Computed values

rev-vdW-DF2 with spin-orbit coupling predicts that a 6-layer stack of WS2 in AbA BcB CaC AbA BcB AbA stacking (sites lettered from the bottom, anions in capitals) (remark: not checked against measurements) has a wavefunction weight on layer 6 from the bottom at the valence band edge E_v of 10 %, a vacuum-aligned CBM at fractional position 0.53 along Γ→K (top-side vacuum reference) of -4.484 eV, a layer-projected weight of the conduction band minimum (CBM) on layer 1 from the bottom of 32 %, a layer-projected weight of the conduction band minimum (CBM) on layer 2 from the bottom of 39 %, a layer-projected weight of the conduction band minimum (CBM) on layer 3 from the bottom of 21 % and a layer-projected weight of the conduction band minimum (CBM) on layer 4 from the bottom of 7 %.
rev-vdW-DF2 with spin-orbit coupling predicts that a 6-layer WSe2 film with stacking AbA BcB AbA CaC BcB CaC, lettered from the bottom (stacking written from the bottom layer up, anion sites capitalized) (remark: not checked against measurements) has a wavefunction weight on layer 6 from the bottom at the valence band edge E_v of 0.00 %, a vacuum-aligned CBM at fractional position 0.56 along Γ→K (top-side vacuum reference) of -4.131 eV, a layer-projected weight of the conduction band minimum (CBM) on layer 1 from the bottom of 1 %, a layer-projected weight of the conduction band minimum (CBM) on layer 2 from the bottom of 3 %, a layer-projected weight of the conduction band minimum (CBM) on layer 3 from the bottom of 12 % and a layer-projected weight of the conduction band minimum (CBM) on layer 4 from the bottom of 30 %.
r2SCAN+rVV10 gives 6-layer MoS2 stacked AbA CaC AbA CaC AbA BcB from the bottom up (stacking written from the bottom layer up, anion sites capitalized) (remark: not checked against measurements) a wavefunction weight on layer 6 from the bottom at the valence band edge E_v of 7 %, a K-point conduction-band minimum (CBM) measured from the upper-surface vacuum level of -4.499 eV, a layer-projected weight of the conduction band minimum (CBM) on layer 1 from the bottom of 0.00 %, a layer-projected weight of the conduction band minimum (CBM) on layer 2 from the bottom of 50 %, a layer-projected weight of the conduction band minimum (CBM) on layer 3 from the bottom of 0.00 % and a layer-projected weight of the conduction band minimum (CBM) on layer 4 from the bottom of 50 %.
r2SCAN+rVV10 predicts that a 6-layer stack of BN in Ab Ca Ab Bc Ca Ab stacking (sites lettered from the bottom, anions in capitals) (remark: not checked against measurements) has a wavefunction weight on layer 6 from the bottom at the valence band edge E_v of 0.00 %, a conduction band edge at M with respect to the vacuum level above the slab of -1.070 eV, a layer-projected weight of the conduction band minimum (CBM) on layer 1 from the bottom of 0.00 %, a layer-projected weight of the conduction band minimum (CBM) on layer 2 from the bottom of 2 %, a layer-projected weight of the conduction band minimum (CBM) on layer 3 from the bottom of 8 % and a layer-projected weight of the conduction band minimum (CBM) on layer 4 from the bottom of 24 %.